r²SCAN gives IrSbP (space group P21/c) a conduction-band effective mass of 1.41 m₀.

HSE gives the calcium magnesium germanide CaMgGe (space group P4/nmm, No. 129) a conduction-band effective mass of 0.40 m₀.